formula & symmetry & functional & remark & magnetic moment [μB/atom] \\
\hline
NaLiZnTe2 & P3m1 & r²SCAN+rVV10 & - & 0.00 \\
Sr₂Al₂O₅ & Ima2 & HSE & - & 0.00 \\
Bi3AlS6 & Cmc21 & r²SCAN+rVV10 & - & 0.00 \\
PdPS & Pbcn & r²SCAN+rVV10 & - & 0.00 \\
GaAlP₂ & P4̄m2 & HSE & - & 0.00 \\
NdGaTe₂ & Cmcm & r²SCAN+rVV10 & 4f moments left out & 0.00 \\
CaAl₂Si₆O₁₆ & P1 & r²SCAN & - & 0.00 \\
Wadsley–Roth Nb₉VO₂₅ & - & r²SCAN & - & 0.00 \\